Calculated properties

crystal & case & method & greatest force pulling the fragment of 1 Al and 1 Cl back [eV/Å] & rise of the fragment of 1 Al and 1 Cl at the greatest force [Å] & angle of its flight from the normal (as the fragment of 1 Al and 1 Cl comes clear) [degrees] & kinetic energy of its lateral motion (as the fragment of 1 Al and 1 Cl comes clear) [eV] & kinetic energy of its rotation and vibration (as the fragment of 1 Al and 1 Cl comes clear) [eV] & kinetic energy of the slab (as the fragment of 1 Al and 1 Cl comes clear) [eV] \\
\hline
initially adsorbate-free Al(111) slab with Cl added at an areal density of 3.6 nm⁻² & recoil ejection of AlCl from the surface, kick along the outward normal to the group fragment of 1 Al and 1 Cl as a whole with ligands that it shared with its neighbours, which has 8 Al-Al and 1 Cl-Al bonds to the surface and whose Al lies 3.55 Å below the highest atom, 0.83 nm² cell at 0 K, one trajectory after a recoil of 4.001 eV & r2SCAN molecular dynamics & 1.58 & 1.37 & 27 & 0.11 & 0.34 & 0.32 \\